Simulation summary

We ran r2SCAN on Pd5Ta (C2/m) and found that its computed band gap is 0.0 eV.